Calculated properties

According to r2SCAN fit to orders, Monte Carlo, AgCrGeS4 (space group P2/m) (transition: Néel) has a Néel temperature from energy mapping of 70 K.

According to r2SCAN+U fit to orders, Monte Carlo, monoclinic LaFe$_3$O$_6$ (space group C2/m) (transition: Néel) has a Néel temperature from energy mapping of 27 K.